r2SCAN molecular dynamics run on unterminated rutile GeO₂(110), recoil ejection of Ge from the surface, momentum imparted along the outward normal to Ge lying 1.09 Å below the uppermost atom and held to the surface by 6 Ge-O bonds, 1.07 nm² surface cell at 0 K (remark: not checked against measurements; may be off, as the trajectory didn't conserve energy well; it passes close to another atom; from the kinematics of one elastic head-on hit from behind, so not a sputtering threshold) finished: minimum He projectile energy E_min for the threshold recoil = 45.3 eV, minimum Ne projectile energy E_min for the threshold recoil = 13.2 eV, minimum Ar projectile energy E_min for the threshold recoil = 9.79 eV, minimum Kr projectile energy E_min for the threshold recoil = 9.01 eV, minimum Xe projectile energy E_min for the threshold recoil = 9.78 eV, lowest primary electron energy able to impart the threshold recoil = 240 keV
r2SCAN molecular dynamics run on initially bare Cu(110), then modified (added Cl: 16.7 per nm²), recoil ejection of Cl from the surface, kick along the outward normal to the Cl atom, which has 2 Cl-Cu bonds to the surface and lies 2.61 Å below the highest atom, 0.72 nm² cell at 0 K (remark: this method missed its lab check on differences between elements' cohesive energies; the fragment may still share charge with the slab where its flight was stopped; it probably has to squeeze past another atom; from the kinematics of one elastic head-on hit from behind, so not a sputtering threshold) finished: minimum He projectile energy E_min for the threshold recoil = 15.3 eV, minimum Ne projectile energy E_min for the threshold recoil = 6.03 eV, minimum Ar projectile energy E_min for the threshold recoil = 5.59 eV, minimum Kr projectile energy E_min for the threshold recoil = 6.67 eV, minimum Xe projectile energy E_min for the threshold recoil = 8.32 eV, lowest primary electron energy able to impart the threshold recoil = 83.3 keV
r2SCAN molecular dynamics run on F/Al(100) at a coverage of 25.1 atoms/nm², recoil ejection of F from the surface, momentum imparted along the outward normal to the topmost atom, F, held to the surface by 2 F-Al bonds, 1.27 nm² surface cell at 0 K (remark: this method missed its lab check on differences between elements' cohesive energies; the fragment may still share charge with the slab where its flight was stopped; from the kinematics of one elastic head-on hit from behind, so not a sputtering threshold) finished: minimum He projectile energy E_min for the threshold recoil = 16.5 eV, minimum Ne projectile energy E_min for the threshold recoil = 9.48 eV, minimum Ar projectile energy E_min for the threshold recoil = 10.8 eV, minimum Kr projectile energy E_min for the threshold recoil = 15.7 eV, minimum Xe projectile energy E_min for the threshold recoil = 21.5 eV, lowest primary electron energy able to impart the threshold recoil = 76.3 keV
r2SCAN molecular dynamics run on rearranged form of bare monoclinic HfO2(001), then modified (added HCl: 0.9 per nm²), recoil ejection of H from the surface, hydrogen at the very top of the slab, attached through 1 H–O bond, recoiling perpendicularly outward, 0 K, 1.06 nm² cell (remark: not checked against measurements; from the kinematics of one elastic head-on hit from behind, so not a sputtering threshold) finished: minimum He projectile energy E_min for the threshold recoil = 8.43 eV, minimum Ne projectile energy E_min for the threshold recoil = 29.9 eV, minimum Ar projectile energy E_min for the threshold recoil = 56.5 eV, minimum Kr projectile energy E_min for the threshold recoil = 115 eV, minimum Xe projectile energy E_min for the threshold recoil = 179 eV, lowest primary electron energy able to impart the threshold recoil = 2.49 keV